Computed values

Compound; Space group; Theory; Wire-grid polarizer extinction ratio at 365 nm [dB]; TM transmittance of the wire-grid polarizer at 365 nm [%]
rhombohedral Sc3C2; R-3m, No. 166; Meep, on r²SCAN+rVV10; 19.1; 65